According to r2SCAN+rVV10, CsBiMgI6 [P312] has an enthalpy of formation of -1.00 eV per atom.
According to r2SCAN, orthorhombic Ta<sub>6</sub>RuRh<sub>5</sub> [Immm, no. 71] has a N_5d(E<sub>F</sub>) of Ta in states/(eV·Ta atom) of 0.92, a N_4d(E<sub>F</sub>) of Ru in states/(eV·Ru atom) of 0.47 and a N_4d(E<sub>F</sub>) of Rh in states/(eV·Rh atom) of 0.42.
At the r2SCAN level, orthorhombic RbSiH<sub>5</sub> [Ima2, no. 46] shows a theoretical energy gap of 2.74 eV.
According to r2SCAN, monoclinic RbScAs<sub>2</sub>O<sub>7</sub> [P2<sub>1</sub>/c, no. 14] has a size of the Sc NMR quadrupolar coupling C<sub>Q</sub> of 6.27 MHz and a highest zero-field quadrupole resonance frequency of the Sc nuclei of 1.34 MHz.
According to r2SCAN, hexagonal VMnP [P-62m, no. 189] has a net spin moment of 0.24 μB per atom.
According to r2SCAN, BaCuAl2 [Cmcm] has a worst-axis resistivity scaling figure of merit ρ<sub>0</sub> × λ of 24.8 ×10⁻¹⁶ Ω m².
According to r2SCAN shifted to the HSE06 gap, RbAg2PO4 [I-42m] has a direct absorption edge (α = 1 μm⁻¹) of 4.02 eV, a theoretical energy difference ΔE (absorption onset minus band gap) of 1.37 eV, a direct absorption edge (α = 10 μm⁻¹) of 5.73 eV, a direct optical absorption coefficient α at λ = 589 nm of 0.00 per μm and a maximum theoretical PV efficiency for a 0.5-micrometer-thick absorber (direct absorption only) of 0.2 %.
According to r2SCAN+SOC, orthorhombic W<sub>11</sub>MoO<sub>36</sub> [Pmmm, no. 47] has an energy separation of the spin-split valence bands of 0.00 meV, a valence-band spin-splitting coefficient α of 0.00 eV Å, a conduction-band spin splitting Δ<sub>c</sub> of 0.00 meV and a spin-splitting strength α in the conduction band of 0.00 eV Å.
According to r2SCAN+U, cubic CaNpF<sub>6</sub> [Fm-3m, no. 225] has an E<sub>hull</sub> of 75 meV atom⁻¹ and a D<sub>calc</sub> of 3.75 g/cm3.
At the r2SCAN level, orthorhombic Li<sub>2</sub>Ge<sub>2</sub>O<sub>5</sub> [Ccc2, no. 37] shows a density-of-states mass of conduction electrons of 0.52 m_0, a CB effective density of states at 300 K of 9.3e+18 cm^-3, an energy separation between the two lowest conduction bands of 2.06 eV, an effective hole mass of 4.6 m_0, a hole DOS mass m<sub>dh</sub> of 5.2 m_0 and a valence-band effective DOS at 300 K of 3e+20 cm^-3.
At the r2SCAN+SOC level, orthorhombic CsP<sub>7</sub> [Pbcm, no. 57] shows an energy separation of the spin-split valence bands of 0.00 meV, a valence-band spin-splitting coefficient α of 0.00 eV Å, a conduction-band spin splitting Δ<sub>c</sub> of 0.00 meV and a spin-splitting strength α in the conduction band of 0.00 eV Å.
At the r2SCAN+rVV10 level, C16H8N4O4 [P-1] shows a volume of 9.5 Å³/atom.
At the r2SCAN+rVV10 level, monoclinic SrYAuSe<sub>3</sub> [P2<sub>1</sub>/m, no. 11] shows a volume of 25.6 Å³/atom.
According to r2SCAN, orthorhombic YAgO [Cmce, no. 64] has an enthalpy of formation of -2.21 eV per atom.
At the r2SCAN level, orthorhombic Nb<sub>3</sub>Ni<sub>2</sub>Pt<sub>3</sub> [Immm, no. 71] shows a DOS at the Fermi level (SOC included) of 0.86 per eV per atom and a cohesive energy E<sub>c</sub> including the spin-orbit interaction of 5.96 eV per atom.
At the r2SCAN+U+rVV10 level, triclinic FeAuBr<sub>3</sub>Cl [P1, no. 1] shows a separation of the two highest valence bands in the VBM spin channel of 0.43 eV.
At the r2SCAN level, tetragonal SrYIn<sub>2</sub> [P4/mmm, no. 123] shows a n(Y 4d) per atom summed over filled states of 2.0, a barycentre of the filled part of the Y 4d band referenced to the Fermi energy of -1.84 eV, a n(In 5s) per atom summed over filled states of 1.4, a barycentre of the filled part of the In 5s band referenced to the Fermi energy of -5.48 eV, a n(In 5p) per atom summed over filled states of 2.5 and a barycentre of the filled part of the In 5p band referenced to the Fermi energy of -1.66 eV.
At the r2SCAN level, hexagonal MgIr<sub>3</sub>B [P-62m, no. 189] shows an imaginary part of the dielectric constant due to interband transitions at 0.5 eV of 63, an imaginary part of the dielectric constant due to interband transitions at 0.75 eV of 46, an imaginary part of the dielectric constant due to interband transitions at 1 eV of 44, an imaginary part of the dielectric constant due to interband transitions at 1.25 eV of 37, an imaginary part of the dielectric constant due to interband transitions at 1.5 eV of 29 and an imaginary part of the dielectric constant due to interband transitions at 2 eV of 25.
At the r2SCAN level, cubic Ta<sub>4</sub>Cu<sub>2</sub>N [Fd-3m, no. 227] shows a reflectance (λ = 450 nm) of 47 %, a reflectance (λ = 550 nm) of 51 %, a reflectance (λ = 633 nm) of 59 % and a reflectance (λ = 650 nm) of 59 %.
According to r2SCAN, tetragonal In<sub>2</sub>TeO<sub>6</sub> [P4<sub>2</sub>/mnm, no. 136] has a V<sub>zz</sub>(In) of 4.82 ×10²¹ V/m², an EFG asymmetry (In) of 0.12, a size of the In NMR quadrupolar coupling C<sub>Q</sub> of 90.0 MHz, a highest zero-field quadrupole resonance frequency of the In nuclei of 15.0 MHz, a V<sub>zz</sub>(Te) of -2.24 ×10²¹ V/m² and an EFG asymmetry (Te) of 0.13.
At the r2SCAN+rVV10 level, Ba4SrTe5 [I4/mmm] shows an elastic constant C<sub>11</sub> of 57.2 GPa, an elastic constant C<sub>12</sub> of 32.5 GPa, an elastic constant C<sub>13</sub> of 9.2 GPa, an elastic constant C<sub>33</sub> of 80.9 GPa, an elastic constant C<sub>44</sub> of 12.4 GPa and an elastic constant C<sub>66</sub> of 35.7 GPa.
According to r2SCAN, tetragonal K<sub>4</sub>PuF<sub>10</sub> [I4/m, no. 87] has an enthalpy of formation of -3.04 eV per atom.
At the r2SCAN level, hexagonal YSc<sub>11</sub> [P6/mmm, no. 191] shows a d ln M/d ln V of 0.30 and a B of 51.9 GPa.
At the r2SCAN level, Ta6WFe5 [Cmmm] shows an elastic constant C<sub>11</sub> of 318 GPa, an elastic constant C<sub>12</sub> of 153 GPa, an elastic constant C<sub>13</sub> of 139 GPa, an elastic constant C<sub>22</sub> of 314 GPa, an elastic constant C<sub>23</sub> of 141 GPa and an elastic constant C<sub>33</sub> of 337 GPa.